Simulation summary

## Sc2YAl2N5 (C2/m)
PET-MAD-S 1.6+D3(BJ) (machine-learned potential) results
remark: without LO-TO splitting
highest optical phonon frequency at Γ: 697 cm-1

## BN, sheet, isotropic in-plane strain of +2%
rev-vdW-DF2 results
calculated smallest valence-to-conduction band gap at the same k-point: 4.538 eV

## ordered In<sub>0.5</sub>Ga<sub>0.5</sub>As<sub>0.75</sub>P<sub>0.25</sub> (P3m1, No. 156), +2% (10-10) biaxial strain
GFN1-xTB (tight binding) results
cell volume per atom: 25.4 A^3/atom

## ZnSiN<sub>2</sub> (P-6m2, No. 187), P = 3 GPa
PBE+D4 results
electronic DOS in a window of about ±0.2 eV centered on the Fermi energy: 0.263 states/eV per atom
mean magnitude of the group velocity on the Fermi surface: 5.243 10⁵ m/s